HSE06-D3(BJ)//r²SCAN+rVV10 gives the reaction O-VOCl2* + H → O-VOCl* + HCl (ligand's removal by a hydrogen atom; following O-H* + VOCl3 → O-VOCl2* + HCl; the grafted V is bonded to one O of the surface) on α-cristobalite SiO2(101) surface with a single-silanol density of 4.9 nm⁻² (surface cell area 1.63 nm²) (remark: not checked against measurements) a surface reaction barrier from the adsorbed reactant, E_act of 0.09 eV, a ΔETS with reactants at infinite separation as reference of 0.08 eV, a reverse barrier from the adsorbed products of 2.29 eV and an overall energy barrier including desorption (largest rise from any state to a later one) of 0.34 eV.

r²SCAN+rVV10 predicts that the etch step Cl2(g) → Cl (on a further Ge) + Cl (on a further Ge), with the surface's Ge-Ge and Ge-Ge parted, and Ge-F formed (the first reaction of Cl2 near the Ge-Ge back bond of (*Ge)GeF3; once the site has reacted with 2 F2) on Ge(111) terminated with one F per outermost Ge atom (surface unit cell of 1.25 nm²) (remark: this method missed its lab check on barriers; an adsorbed atom starts beneath the surface; another bond may react more easily) has a forward activation barrier starting from the adsorbed reactant of 0.91 eV, a saddle-point energy relative to the separated reactants of 0.62 eV and an overall activation barrier (maximum energy increase from any state to a subsequent one) of 0.91 eV.

rev-vdW-DF2//r²SCAN+rVV10 predicts that the reaction NMe2* + H* → HNMe2 (ligand's removal by adsorbed hydrogen; following HNMe2 → NMe2* + H*) on bare Co(0001) (0.84 nm² cell) (remark: not checked against measurements) has an activation energy of 1.10 eV, a reverse barrier from the adsorbed products of 1.15 eV and an overall energy barrier including desorption (largest rise from any state to a later one) of 1.10 eV.

r²SCAN+rVV10 predicts that the reaction Si(SiH3)4(g) → Si(SiH3)3* + SiH3* (dissociative adsorption) at the two atoms of one dimer (bare Si and bare Si) on silicon (001)-2x1 passivated with hydrogen except at the sites involved (2.36 nm² surface cell) (remark: this method missed its lab check on barriers) has an E(TS) − E(adsorbed reactants) of 0.45 eV, a saddle-point energy relative to the reactant asymptote of -0.13 eV, a barrier ΔE‡ to the back reaction of 2.73 eV and an overall Ea (max. rise from any state to a later state) of 0.45 eV.

rev-vdW-DF2//r²SCAN+rVV10 gives the reaction O-Ti(NMe2)3* + H2O → O-Ti(NMe2)2(OH)* + HNMe2 (co-reactant's ligand exchange; following O-H* + Ti(NMe2)4 → O-Ti(NMe2)3* + HNMe2; the grafted Ti is bonded to two O and one OH of the surface) on amorphous Ta2O5 surface bearing 4.7 OH groups per nm² (surface cell area 1.27 nm²) (remark: r2SCAN+rVV10 missed its lab check on barriers; a barrierless path may exist; a higher saddle may lie on the way; a lower path may exist; one patch of a glass that a learned potential made; other bonds change too) a surface reaction barrier from the adsorbed reactant, E_act of 0.36 eV, a ΔETS with reactants at infinite separation as reference of -0.45 eV and a reverse barrier from the adsorbed products of 0.62 eV.

rev-vdW-DF2 on r²SCAN+rVV10 geometries predicts that the reaction B-N + HCl → B-Cl + H-N of one molecule with one B-N bond in amorphous sp² network of BN (for cleavage of one 1.44 Å bond selected for a low transition-state energy, where the attacked B has 3 N neighbors and the departing N has 3 B neighbors, with angles of 106° and 112° to the bond at that N) (remark: barely checked against measurements; the glass is a bond-switching model; probably about 0.2 eV too low, to judge by coupled cluster on molecules; the highest of 2 saddles; next to no barrier is left with zero-point energy) has an activation barrier ΔE‡ referenced to the molecule's most stable precursor state at the bond of 0.03 eV.

RPBE//r²SCAN+rVV10 predicts that the reaction O-H* + O-GaMe2* → (O)2GaMe* + CH4 (later ligand exchange; following O-H* + GaMe3 → O-GaMe2* + CH4; the grafted Ga is bonded to one O and one OH of the surface) on hydroxylated monoclinic HfO2(-111) surface bearing 2.3 terminal OH and 2.3 bridging OH per nm² (1.31 nm² surface cell) (remark: r2SCAN+rVV10 missed its lab check on barriers) has an activation energy of 1.54 eV and a reverse barrier from the adsorbed products of 1.40 eV.

HSE06-D3(BJ)//r²SCAN+rVV10 predicts that the ligand transfer F* + AlCl(CH3)2 → Cl* + AlF(CH3)2, which hands Cl to a top Sc atom (originally bonded to 5 F; already with 1 Cl in place of as many F) on ScF3(100) at its fivefold site (surface unit cell of 1.62 nm²) (remark: r2SCAN+rVV10 missed its lab check on barriers; a higher saddle may lie on the way; a lower path may exist; other bonds change too; the saddle covers only part of the step; the saddle may be that of another motion) has a forward activation barrier starting from the adsorbed reactant of 1.19 eV, a saddle-point energy relative to the separated reactants of -1.03 eV and a reverse barrier from the adsorbed products of 0.36 eV.

HSE06-D3(BJ)//r²SCAN+rVV10 predicts that the etch step (*C)3Si• + CF4(g) → (*C)3SiF + CF3(g) (the dangling bond taking F from CF4) on H-covered 4H-SiC(0001) with one adatom bound to each topmost Si (0.98 nm² supercell) (remark: this method missed its lab check on barriers; on the hexagonally stacked one of this polytype's two terraces; semilocal DFT tends to lower or remove radicals' barriers) has an E(TS) − E(adsorbed reactants) of 1.30 eV, a saddle-point energy relative to the separated-reactant asymptote of 1.18 eV and a reverse barrier from the adsorbed products of 2.36 eV.

RPBE//r²SCAN+rVV10 gives the reaction Si-N-H* + Ti(NMe2)4 → Si-N-Ti(NMe2)3* + HNMe2 (next cycle's ligand exchange; following N-H* + SiCl4 → N-SiCl3* + HCl and then N-SiCl3* + NH3 → N-SiCl2(NH2)* + HCl and then N-SiCl2(NH2)* + NH3 → N-SiCl(NH2)2* + HCl and then N-SiCl(NH2)2* + NH3 → N-Si(NH2)3* + HCl; the grafted Si is bonded to one NH of the surface) on β-Si3N4(0001) with 6.0 NH2 and 6.0 NH per nm² (1.50 nm² cell) (remark: r2SCAN+rVV10 missed its lab check on barriers) an E(TS) − E(adsorbed reactants) of 1.10 eV, a saddle-point energy relative to the reactant asymptote of 1.61 eV and a reverse barrier from the adsorbed products of 0.29 eV.

RPBE//r²SCAN+rVV10 predicts that the reaction TiCl3* → TiCl2* + Cl* (further dissociation; following TiCl4 → TiCl3* + Cl*; the grafted Ti is bonded to two O of the surface) on clean ZnO(10-10) surface (wurtzite, B4) (surface cell area 1.34 nm²) (remark: not checked against measurements) has an activation energy of 0.32 eV and a ΔE‡_rev of 0.90 eV.

HSE06-D3(BJ)//r²SCAN+rVV10 with a ωB97M-V cluster correction predicts that the etch step (*GeH)(*Si)2Si(OH) + H2O(g) → (*Si)2Si(OH)2 + *GeH2 (H2O breaking the Si-Ge dimer bond) on Si0.5Ge0.5(100)-(2×1), with one H on each dimer atom (at the Si that starts bonded to O at 1.66, Si at 2.35, Si at 2.36 and Ge at 2.47 Å, whose 2.47 Å bond breaks, 1.22 nm² cell) (remark: r2SCAN+rVV10 missed its lab check on barriers; one random arrangement of the alloy) has an E(TS) − E(adsorbed reactants) of 1.21 eV.

rev-vdW-DF2 on r²SCAN+rVV10 geometries predicts that the reaction Si-H + HCl → Si-Cl + H2 of one molecule with one Si-H bond in a-Si:H supercell of composition H12Si108 (hydrogen atomic fraction 10%) (bond with min. ETS among those tested) (remark: barely checked against measurements; a learned potential made the glass; probably about 0.2 eV too low, to judge by coupled cluster on molecules; a higher saddle may lie on the way) has an activation barrier ΔE‡ referenced to the molecule's most stable precursor state at the bond of 0.90 eV.

r²SCAN+rVV10 gives the etch step *OH + *OH → *O + H2O(g) (H2O forming from OH and a neighbouring OH; once the site has reacted with 2 HCl) on uncovered monoclinic ZrO2 (-111) (surface unit cell of 1.33 nm²) (remark: not checked against measurements; the initial surface may have a lower form) an activation energy of 1.52 eV and a reverse barrier from the adsorbed products of 0.70 eV.

PBE0-D3(BJ) on r²SCAN+rVV10 geometries gives the reaction Si-Si + CH3OH → Si-OCH3 + H-Si of one molecule with one Si-Si bond in hydrogenated amorphous silicon carbide (SiC:H) with 42% H (modelled as Si40C44H60) (at the bond with the lowest transition state found) (remark: barely checked against measurements; the glass is a bond-switching model; probably about 0.2 eV too low, to judge by coupled cluster on molecules) an activation barrier ΔE‡ referenced to the molecule's most stable precursor state at the bond of 1.75 eV.

rev-vdW-DF2//r²SCAN+rVV10 predicts that the reaction AsH2C(CH3)3(g) → AsHC(CH3)3* + H* (dissociative adsorption; AsHC(CH3)3 goes to the In atom and H to the Sb atom) at two bonded surface atoms (bare In and bare Sb) on clean InSb(110) (1.80 nm² cell) (remark: r2SCAN+rVV10 missed its lab check on barriers) has a surface reaction barrier from the adsorbed reactant, E_act of 1.25 eV, a ΔETS with reactants at infinite separation as reference of 0.53 eV and a ΔE‡_rev of 0.98 eV.

HSE06-D3(BJ)//r²SCAN+rVV10 predicts that the ligand transfer F* + AlCl(CH3)2 → Cl* + AlF(CH3)2, which hands Cl to a top La atom (originally bonded to 9 F; already with 2 Cl in place of as many F) on LaF3(0001) (1.33 nm² cell) (remark: r2SCAN+rVV10 missed its lab check on barriers; a higher saddle may lie on the way; a lower path may exist; the saddle may be that of another motion) has a forward activation barrier starting from the adsorbed reactant of 0.62 eV, a saddle-point energy relative to the separated reactants of -1.34 eV and a reverse barrier from the adsorbed products of 1.08 eV.

rev-vdW-DF2//r²SCAN+rVV10 predicts that the reaction SH* → S* + H* (decomposition of an adsorbed fragment; the group's H moves to a surface As atom that is three or more bonds from its site, and its S atom bonds to a surface In atom that is two bonds from its site) at two bonded surface atoms (In-SH and As-H) on otherwise unpassivated InAs(110) surface (surface cell area 1.57 nm²) (remark: r2SCAN+rVV10 missed its lab check on barriers) has an activation energy of 0.83 eV and a reverse reaction barrier measured from an intermediate of 0.04 eV.

rev-vdW-DF2//r²SCAN+rVV10 gives the ligand transfer F* + AlCl2(CH3) → Cl* + AlFCl(CH3), which hands Cl to a top Al atom (originally bonded to 2 O and 2 F) on amorphous Al2O3 with 7.2 F per nm² (1.11 nm² cell) (remark: r2SCAN+rVV10 missed its lab check on barriers; a higher saddle may lie on the way; one patch of a glass that a learned potential made; the surface is metastable, as it has a lower form) a forward activation barrier starting from the adsorbed reactant of 0.57 eV, a saddle-point energy relative to the separated reactants of -1.08 eV, a reverse barrier from the adsorbed products of 0.17 eV and an overall barrier including desorption (largest rise from any state to a later one) of 1.64 eV.

r²SCAN+rVV10 predicts that the ligand transfer O* + SF4 → O-SF3* + F*, which hands F to a top Ti atom (originally bonded to 5 O) on bare rutile TiO2(110) (1.15 nm² cell) (remark: not checked against measurements; no saddle was found; sensitive to the slab's thickness; the barrier from the intact adsorbed state is unknown) has a forward activation energy, relative to the initial state (IS) of 0.00 eV.

rev-vdW-DF2//r²SCAN+rVV10 gives the reaction F* + H* → HF(g) (recombinative desorption) at neighbouring atoms of two dimers in one row (Ge-F and Sn-H) on Ge(001)-(2×1) with no spectator adsorbates around the reaction site (surface cell area 2.56 nm²) (remark: r2SCAN+rVV10 missed its lab check on barriers) an activation energy of 1.13 eV and a reverse barrier from the adsorbed products of 0.61 eV.

rev-vdW-DF2//r²SCAN+rVV10 predicts that the reaction Pt(MeCp)Me3 → Pt(MeCp)Me2* + Me* (dissociative adsorption) on clean Al(111) (surface cell area 1.10 nm²) (remark: r2SCAN+rVV10 missed its lab check on barriers; a barrierless path may exist; a higher saddle may lie on the way; a lower path may exist) has a surface reaction barrier from the adsorbed reactant, E_act of 0.21 eV, a ΔETS with reactants at infinite separation as reference of -0.86 eV and an effective energy barrier (largest climb from any state to any later state on the path) of 0.21 eV.

HSE06-D3(BJ)//r²SCAN+rVV10 predicts that the ligand transfer F* + SiCl4 → Cl* + SiFCl3, which hands Cl to a top Ga atom (originally bonded to 5 F; already with 2 Cl in place of as many F) on GaF3(01-12) at its fivefold site (surface unit cell of 2.01 nm²) (remark: r2SCAN+rVV10 missed its lab check on barriers; a higher saddle may lie on the way; other bonds change too) has a forward activation barrier from an intermediate state of 0.62 eV, a saddle-point energy relative to the separated reactants of -0.06 eV, a reverse barrier from the adsorbed products of 0.85 eV and an overall barrier including desorption (largest rise from any state to a later one) of 0.62 eV.

rev-vdW-DF2//r²SCAN+rVV10 predicts that the ligand transfer F* + Zn(CH3)2 → CH3* + ZnF(CH3), which hands CH3 to a top In atom (originally bonded to 6 F) on InF3(01-12) (1.17 nm² cell) (remark: r2SCAN+rVV10 missed its lab check on barriers; a barrierless path may exist; a lower path may exist; the saddle may be that of another motion) has a forward activation barrier starting from the adsorbed reactant of -0.02 eV, a saddle-point energy relative to the separated reactants of -0.23 eV and a reverse barrier from the adsorbed products of 0.98 eV.